crystal  symmetry  method  B0 [GPa]
Rb3K3OTe2  Fmm2  DFT-PBEsol  13
BaLaNi2As2  P-3m1  HISS  85
B5N4As  I-4  GFN1-xTB (tight binding)  297
MgAuZn  Imma  PET-OMat-S (machine-learned potential)  87
Al7P4Sb3  R3  DFT-PBEsol  70
Ca2ZnNSb  P4/mmm  hybrid DFT (HSE06)  69
ZrMoSn2S8  C2/m  PET-MAD-S 1.6 (machine-learned potential)  39
VMo3  Fm-3m  PET-OMAD-S (machine-learned potential)  240
Gd2MnFe2  Immm  DFT-PBEsol  108
Sc2Cu3Ga  R-3m  PET-OMat-S (machine-learned potential)  98
BaLa2Zn2  Cmmm  HSE12s  18
Pb4MgTeSe4  I4/m  GFN1-xTB (tight binding)  77
SrVNO2  P4mm  PET-OMAD-S (machine-learned potential)  102
Lu3SeP2  Immm  DFT (r2SCAN)  95
Mn6AlGaN2  Fm-3m  DFT-PBEsol  261
SbSe2S3F  P1  PET-MAD-S 1.6+D3(BJ) (machine-learned potential)  14
BaRhIrAl2  I-4m2  PET-OMat-S (machine-learned potential)  60
HfCuAl5  P4/mmm  DFT-PBEsol  105
La2Pd2PSbO2  P4mm  DFT (r2SCAN)  85
TiTa2Ru5Al2  P4/mmm  MACE-MPA-0 (machine-learned potential)  223
TiW3Si8  Pmmm  DFT-PBEsol  209
LiRhS2  P-3m1  DFT-PBEsol  75
HfZnIn  P63/mmc  DFT-PBEsol  112
Ca4Sc6O13  I-43m  HSE12s  79